HSE06 gives the Si_Sb–V_Sb pair in cubic GaSb (in its lowest form at each charge) (remark: not checked against measurements) a ΔE^f (q = 0, hydrostatic, ΔV/V_0 = -1.5%) of -149 meV, a ΔE^f (q = 0, hydrostatic, ΔV/V_0 = +1.5%) of 128 meV, an E_f(ε) − E_f(0) for charge state q = 0, biaxial strain ε = -2% in the (001) plane, most favorable orientation of -407 meV, an E_f(ε) − E_f(0) for charge state q = 0, biaxial strain ε = +2% in the (001) plane, most favorable orientation of 95 meV, an E_form(ε = -1%) − E_form(ε = 0), uniaxial σ ∥ [110], q = 0, lowest-energy orientation of -154 meV and an E_form(ε = +1%) − E_form(ε = 0), uniaxial σ ∥ [110], q = 0, lowest-energy orientation of 13 meV.